{"compound": "Bi7Ti4TaO21", "space_group": "C2, No. 5", "method": "r2SCAN", "occupation n_5d per Ta atom": 2.3, "centre of gravity of the occupied Ta 5d states with respect to the top of the valence band [eV]": -3.93, "occupation n_2p per O atom": 4.9, "centre of gravity of the occupied O 2p states with respect to the top of the valence band [eV]": -2.54}
{"compound": "LiHoW2O8", "space_group": "P2/c, No. 13", "method": "r2SCAN", "occupation n_5d per Ho atom": 1.1, "centre of gravity of the occupied Ho 5d states with respect to the top of the valence band [eV]": -2.96, "occupation n_5d per W atom": 3.0, "centre of gravity of the occupied W 5d states with respect to the top of the valence band [eV]": -3.89, "occupation n_2p per O atom": 4.8, "centre of gravity of the occupied O 2p states with respect to the top of the valence band [eV]": -2.15}
{"compound": "Ta3V3Ir2", "space_group": "R32, No. 155", "method": "r2SCAN", "occupation n_5d per Ta atom": 4.1, "Ta 5d-band center vs. EF (occupied states) [eV]": -2.69, "occupation n_3d per V atom": 3.9, "V 3d-band center vs. EF (occupied states) [eV]": -1.88, "occupation n_5d per Ir atom": 7.8, "Ir 5d-band center vs. EF (occupied states) [eV]": -3.89}
{"compound": "Y5ScIn6", "space_group": "Immm", "method": "r2SCAN", "occupation n_5p per In atom": 2.2, "In 5p-band center vs. EF (occupied states) [eV]": -2.37}
{"compound": "TiV3B4", "space_group": "Pmm2, No. 25", "method": "r2SCAN", "occupation n_3d per Ti atom": 2.9, "Ti 3d-band center vs. EF (occupied states) [eV]": -2.13, "occupation n_3d per V atom": 3.9, "V 3d-band center vs. EF (occupied states) [eV]": -2.13, "occupation n_2p per B atom": 2.6, "B 2p-band center vs. EF (occupied states) [eV]": -4.09}
{"compound": "Na3Ho2ErS6", "space_group": "C2/m, No. 12", "method": "r2SCAN", "occupation n_5d per Ho atom": 1.8, "occupation n_5d per Er atom": 1.8, "occupation n_3p per S atom": 4.9, "centre of gravity of the occupied S 3p states with respect to the top of the valence band [eV]": -1.59}
{"compound": "Y2Rh5InGe2", "space_group": "P4/mbm, No. 127", "method": "r2SCAN", "occupation n_5p per In atom": 2.2, "In 5p-band center vs. EF (occupied states) [eV]": -3.04, "occupation n_4s per Ge atom": 1.3, "Ge 4s-band center vs. EF (occupied states) [eV]": -10.20, "occupation n_4p per Ge atom": 2.7, "Ge 4p-band center vs. EF (occupied states) [eV]": -4.47}
{"compound": "LaGaSb2", "space_group": "C2221, No. 20", "method": "r2SCAN+rVV10", "occupation n_4p per Ga atom": 1.9, "occupation n_5s per Sb atom": 1.6, "Sb 5s-band center vs. EF (occupied states) [eV]": -8.90, "occupation n_5p per Sb atom": 3.4, "Sb 5p-band center vs. EF (occupied states) [eV]": -2.25}
{"compound": "BaSrPtAl", "space_group": "R3m, No. 160", "method": "r2SCAN+rVV10", "occupation n_5p per Ba atom": 6.0, "Ba 5p-band center vs. EF (occupied states) [eV]": -14.19, "occupation n_5d per Pt atom": 9.3, "Pt 5d-band center vs. EF (occupied states) [eV]": -3.47, "occupation n_3p per Al atom": 2.5, "Al 3p-band center vs. EF (occupied states) [eV]": -2.49}
{"compound": "NiPd2Sn4", "space_group": "C2/m, No. 12", "method": "r2SCAN", "occupation n_3d per Ni atom": 8.9, "Ni 3d-band center vs. EF (occupied states) [eV]": -1.98, "occupation n_4d per Pd atom": 9.3, "Pd 4d-band center vs. EF (occupied states) [eV]": -3.55, "occupation n_5s per Sn atom": 1.5, "Sn 5s-band center vs. EF (occupied states) [eV]": -7.26}
{"compound": "Mg6PdIn", "space_group": "P4/mmm", "method": "r2SCAN", "occupation n_4d per Pd atom": 9.7, "Pd 4d-band center vs. EF (occupied states) [eV]": -3.15, "occupation n_5s per In atom": 1.7, "In 5s-band center vs. EF (occupied states) [eV]": -5.60, "occupation n_5p per In atom": 3.6, "In 5p-band center vs. EF (occupied states) [eV]": -2.53}
{"compound": "Ba2PdPtZn6", "space_group": "Fm-3m, No. 225", "method": "r2SCAN", "occupation n_5p per Ba atom": 6.0, "Ba 5p-band center vs. EF (occupied states) [eV]": -14.40, "occupation n_4d per Pd atom": 9.6, "Pd 4d-band center vs. EF (occupied states) [eV]": -3.72, "occupation n_5d per Pt atom": 9.4, "Pt 5d-band center vs. EF (occupied states) [eV]": -3.76}
{"compound": "FeNiRh6", "space_group": "P4/mmm, No. 123", "method": "r2SCAN", "occupation n_3d per Fe atom": 6.4, "Fe 3d-band center vs. EF (occupied states) [eV]": -3.49, "occupation n_3d per Ni atom": 8.7, "Ni 3d-band center vs. EF (occupied states) [eV]": -2.22, "occupation n_4d per Rh atom": 8.2, "Rh 4d-band center vs. EF (occupied states) [eV]": -2.91}
{"compound": "La4RuZn2", "space_group": "C2/m", "method": "r2SCAN", "occupation n_3d per Zn atom": 9.9, "Zn 3d-band center vs. EF (occupied states) [eV]": -7.18}
{"compound": "C26H36N4O6", "space_group": "P-1", "method": "r2SCAN+rVV10", "occupation n_2p per C atom": 2.8, "centre of gravity of the occupied C 2p states with respect to the top of the valence band [eV]": -4.31, "occupation n_1s per H atom": 0.7, "centre of gravity of the occupied H 1s states with respect to the top of the valence band [eV]": -4.68, "occupation n_2p per O atom": 4.7, "centre of gravity of the occupied O 2p states with respect to the top of the valence band [eV]": -2.83}
{"compound": "C28H14I2N4S12", "space_group": "P-1, No. 2", "method": "r2SCAN+rVV10", "occupation n_3p per S atom": 3.7, "S 3p-band center vs. EF (occupied states) [eV]": -4.94, "occupation n_5p per I atom": 4.8, "I 5p-band center vs. EF (occupied states) [eV]": -3.32}
{"compound": "Y4Au3Zn", "space_group": "Pmm2, No. 25", "method": "r2SCAN", "occupation n_4d per Y atom": 2.2, "Y 4d-band center vs. EF (occupied states) [eV]": -2.14, "occupation n_5d per Au atom": 9.5, "Au 5d-band center vs. EF (occupied states) [eV]": -5.18, "occupation n_3d per Zn atom": 9.9, "Zn 3d-band center vs. EF (occupied states) [eV]": -7.34}
{"compound": "Na2Ni2B12O21", "space_group": "C2/c, No. 15", "method": "r2SCAN+U", "occupation n_3d per Ni atom": 8.2, "centre of gravity of the occupied Ni 3d states with respect to the top of the valence band [eV]": -2.30, "occupation n_2p per B atom": 1.1, "centre of gravity of the occupied B 2p states with respect to the top of the valence band [eV]": -5.60, "occupation n_2p per O atom": 4.9, "centre of gravity of the occupied O 2p states with respect to the top of the valence band [eV]": -3.72}
{"compound": "Au3Sn2Bi3", "space_group": "Cmcm", "method": "r2SCAN+rVV10", "occupation n_5d per Au atom": 9.6, "Au 5d-band center vs. EF (occupied states) [eV]": -4.90, "occupation n_5s per Sn atom": 1.7, "Sn 5s-band center vs. EF (occupied states) [eV]": -6.99, "occupation n_5p per Sn atom": 2.5, "Sn 5p-band center vs. EF (occupied states) [eV]": -3.54}
{"compound": "Pt3In5Sn", "space_group": "C2/c", "method": "r2SCAN", "occupation n_5s per Sn atom": 1.3, "Sn 5s-band center vs. EF (occupied states) [eV]": -7.70, "occupation n_5p per Sn atom": 2.5, "Sn 5p-band center vs. EF (occupied states) [eV]": -3.60}
{"compound": "ScHfIrPt", "space_group": "F-43m, No. 216", "method": "r2SCAN", "occupation n_3d per Sc atom": 1.8, "Sc 3d-band center vs. EF (occupied states) [eV]": -3.29, "occupation n_5d per Hf atom": 2.9, "Hf 5d-band center vs. EF (occupied states) [eV]": -3.56, "occupation n_5d per Ir atom": 8.0, "Ir 5d-band center vs. EF (occupied states) [eV]": -3.28}
{"compound": "Cs2Lu2Sb2S", "space_group": "I4/mmm, No. 139", "method": "r2SCAN+rVV10", "occupation n_5p per Cs atom": 6.0, "Cs 5p-band center vs. EF (occupied states) [eV]": -9.70, "occupation n_5d per Lu atom": 2.0, "occupation n_4f per Lu atom": 14, "Lu 4f-band center vs. EF (occupied states) [eV]": -5.43, "occupation n_5s per Sb atom": 1.6}
{"compound": "Ni15Al4Ge", "space_group": "P4/mmm", "method": "r2SCAN", "occupation n_4p per Ge atom": 3.0, "Ge 4p-band center vs. EF (occupied states) [eV]": -4.99}
{"compound": "Nb2CuIn", "space_group": "P4/mmm, No. 123", "method": "r2SCAN", "occupation n_4d per Nb atom": 4.3, "Nb 4d-band center vs. EF (occupied states) [eV]": -1.88, "occupation n_3d per Cu atom": 9.7, "Cu 3d-band center vs. EF (occupied states) [eV]": -3.05, "occupation n_5s per In atom": 1.1, "In 5s-band center vs. EF (occupied states) [eV]": -6.50}
{"compound": "MgHfZrCu", "space_group": "P4mm", "method": "r2SCAN", "occupation n_5d per Hf atom": 3.1, "Hf 5d-band center vs. EF (occupied states) [eV]": -1.97, "occupation n_4d per Zr atom": 3.2, "Zr 4d-band center vs. EF (occupied states) [eV]": -1.42, "occupation n_3d per Cu atom": 9.7, "Cu 3d-band center vs. EF (occupied states) [eV]": -3.42}
{"compound": "Nb2NiIr", "space_group": "P4/mmm, No. 123", "method": "r2SCAN", "occupation n_4d per Nb atom": 4.3, "Nb 4d-band center vs. EF (occupied states) [eV]": -2.57, "occupation n_3d per Ni atom": 8.8, "Ni 3d-band center vs. EF (occupied states) [eV]": -2.01, "occupation n_5d per Ir atom": 7.9, "Ir 5d-band center vs. EF (occupied states) [eV]": -3.41}
{"compound": "ScMnRu2C", "space_group": "P4/mmm, No. 123", "method": "r2SCAN", "occupation n_2p per C atom": 3.3, "C 2p-band center vs. EF (occupied states) [eV]": -5.28}
{"compound": "Sr4CuMn2O9", "space_group": "P1, No. 1", "method": "r2SCAN+U", "occupation n_3d per Cu atom": 9.2, "centre of gravity of the occupied Cu 3d states with respect to the top of the valence band [eV]": -3.65, "occupation n_3d per Mn atom": 4.8, "centre of gravity of the occupied Mn 3d states with respect to the top of the valence band [eV]": -3.88, "occupation n_2p per O atom": 5.1, "centre of gravity of the occupied O 2p states with respect to the top of the valence band [eV]": -2.40}
{"compound": "AgSn2Bi", "space_group": "R-3m, No. 166", "method": "r2SCAN+rVV10", "occupation n_4d per Ag atom": 9.8, "Ag 4d-band center vs. EF (occupied states) [eV]": -5.07, "occupation n_5s per Sn atom": 1.7, "Sn 5s-band center vs. EF (occupied states) [eV]": -6.87, "occupation n_5p per Sn atom": 2.5, "Sn 5p-band center vs. EF (occupied states) [eV]": -3.23}
{"compound": "Y2Pt6GaB", "space_group": "R-3m", "method": "r2SCAN", "occupation n_4d per Y atom": 1.9, "Y 4d-band center vs. EF (occupied states) [eV]": -3.21, "occupation n_5d per Pt atom": 8.9, "Pt 5d-band center vs. EF (occupied states) [eV]": -3.68, "occupation n_4s per Ga atom": 1.1, "Ga 4s-band center vs. EF (occupied states) [eV]": -8.05}
{"compound": "Tl2AgCu2F7", "space_group": "I4/mmm", "method": "r2SCAN+U", "occupation n_6s per Tl atom": 1.8, "centre of gravity of the occupied Tl 6s states with respect to the top of the valence band [eV]": -2.81, "occupation n_6p per Tl atom": 0.5, "centre of gravity of the occupied Tl 6p states with respect to the top of the valence band [eV]": -3.68, "occupation n_4d per Ag atom": 10, "centre of gravity of the occupied Ag 4d states with respect to the top of the valence band [eV]": -1.01}
{"compound": "rocksalt tin antimonide", "space_group": "Fm-3m, No. 225", "method": "r2SCAN+rVV10", "occupation n_5s per Sn atom": 1.6, "Sn 5s-band center vs. EF (occupied states) [eV]": -6.94, "occupation n_5p per Sn atom": 2.3, "Sn 5p-band center vs. EF (occupied states) [eV]": -3.54, "occupation n_5s per Sb atom": 1.7, "Sb 5s-band center vs. EF (occupied states) [eV]": -9.15}